Formula & Space group & System & Theory & Remark & Indium-115 isotropic HFC constant [MHz] & ¹¹⁵In anisotropic HF coupling A$_{aniso}$ (A∥ = A$_{iso}$ + 2A_aniso) [MHz] \\
\hline
InGaZnO4 & P2/m & Zn on In's site, Ga and Zn ordered in rows, charge 0, spin 1/2, on the In site with 6 O at a mean 2.19 Å, about C2h symmetry, nucleus: In with 6 O at 2.16 to 2.23 Å, 2.18 Å from the atom with the most spin, mean of 2 alike & HSE06 hybrid DFT & the isotropic part lacks core polarization & -65.0 & 0.72 \\
bixbyite In$_2$O$_3$ & Ia$\bar{3}$ & substitutional Zn impurity at the In site ($\mathrm{Zn_{In}}$), charge 0, spin 1/2, on the In site with 6 O at a mean 2.19 Å, about C2 symmetry, nucleus: In with 6 O at 2.12 to 2.42 Å, 2.42 Å from the atom with the most spin, mean of 2 alike & DD-PBE0 on HSE06 geometries & a lower, rearranged state exists; the isotropic part lacks core polarization & -157 & 2.04 \\
indium phosphide InP & - & indium–phosphorus divacancy ($\mathrm{V_{In}}$–$\mathrm{V_{P}}$), charge +1, spin 1/2, about Cs symmetry, nucleus: In with 4 P at 2.56 Å, 4.8 Å from the atom with the most spin & HSE06 hybrid DFT & the isotropic part lacks core polarization & -14.7 & -0.35 \\